Calculated properties

Task: estimate the DFT (r2SCAN) result for VPbKO4 in Pnma, orthorhombic.
Answer: electronic part of the relative permittivity at the r²SCAN level 4.08

Q: What does r2SCAN+rVV10 give for Y3GeSe2 in Immm, orthorhombic?
A: The modulus of elasticity in shear is 53 GPa and the modulus of elasticity in tension is 130 GPa.

Q: What does DFT (r2SCAN) give for ThIrP in I41md?
A: The elongation of the equilibrium morphology is 1.14, the Wulff shape flatness is 1, the Wulff area ratio A_{hkl}/A_total for the dominant form is 65 %, the weighted surface energy γ̄ (Wulff shape) is 1.364 J m-2, the formation energy E_f of 5 nm NPs is -1.180 eV per atom and the equilibrium morphology sphericity is 0.92.

Task: estimate the DFT (r2SCAN) result for SmRh3B in Pm-3m.
Answer: modulus of elasticity in shear 87 GPa and modulus of elasticity in tension 227 GPa

Q: What does DFT (r2SCAN) give for the (112) surface of MnCo5Ga2 in P4/mmm?
A: The work function φ is 4.63 eV.

Q: What does DFT (r2SCAN) give for the (012) surface of CeMoN2 in Pnma?
A: The surface energy γ is 1.72 J m-2.

Task: estimate the r2SCAN, against HSE06's band edges result for Sn_Mo in ordered W0.5Mo0.5O3 in Amm2, orthorhombic.
Answer: donor ionisation energy (EC − ED) 1.38 eV, EA − EV 1.35 eV and trap depth of the deepest defect level, relative to the nearest band edge 1.35 eV

Task: estimate the GW (G0W0@r2SCAN) result for ordered Ge0.75Si0.25 in P-4m2, tetragonal (start: r²SCAN).
Answer: calculated energy band gap 1.03 eV

Q: What does the study of doping limits (r2SCAN+rVV10, against HSE06's band edges) give for Sn3Bi2Te6 in R-3m, rhombohedral?
A: The EC − EF at the n-type doping limit is 0.41 eV and the EF − EV at the p-type doping limit is -0.19 eV.

Task: estimate the DFT (r2SCAN) result for La2Ni3Zn in Fmmm.
Answer: modulus of elasticity in shear 11 GPa and modulus of elasticity in tension 31 GPa

Task: estimate the DFT (r2SCAN) result for tetragonal lead tellurite.
Answer: net magnetic moment μ 0.00 μB per atom

Q: What does RPBE give for a (110) slab of Au5Pd3 in Cmmm, orthorhombic?
A: The work function φ is 4.99 eV.